Simulation summary

## bilayer of PtSSe (S-Pt-Se from the bottom) on PtSSe (Se-Pt-S from the bottom) sliding from AcB CbA to AcB AcB stacking, sites lettered from the bottom, anions in capitals
rev-vdW-DF2 results
remark: not checked against measurements; sensitive to the choice of valence shells
interlayer binding energy (in AcB AcB stacking): 26.30 meV/Å²
sliding barrier (out of AcB AcB stacking): 90.77 meV per unit cell
sliding barrier per area (out of AcB AcB stacking): 7.964 meV/Å²
sliding barrier (out of AcB CbA stacking): 4.89 meV per unit cell
peak interlayer shear stress (out of AcB AcB stacking): 1742 MPa